{"formula": "TaHfScO6", "sg": "P42nm", "xc": "r²SCAN shifted to the HSE06 gap", "ordinary-ray index of refraction at a wavelength of 589 nm": 2.08, "n (E ∥ c, λ = 589 nm)": 2.19}